Simulation summary

According to DD-PBE0 on HSE06 geometries, Fe_i in 4H-SiC (space group P6_3mc) (4H polytype, charge -1, spin 1/2, about C1 symmetry, nucleus: C with 4 Si at 1.78 to 1.94 Å and 1 Fe at 2.02 Å, 2.02 Å from the atom with the most spin) has an A_iso(¹³C) of -7.49 MHz, a dipolar ¹³C hyperfine coupling constant T (A∥ = a_iso + 2T) of 2.16 MHz and an atomic spin population (Voronoi partitioning) of 0.000 electrons.
According to r²SCAN on HSE06 geometries, O on C's site next to a vacancy of C in C (space group Fd-3m) (charge -2, spin 1, about Cs symmetry, nucleus: C with 4 C at 1.54 to 1.55 Å, 4.42 Å from the atom with the most spin, mean of 2 alike) (remark: in a test radical the isotropic part was over 25% off the all-electron value) has an A_iso(¹³C) of 15.0 MHz and a dipolar ¹³C hyperfine coupling constant T (A∥ = a_iso + 2T) of 1.77 MHz.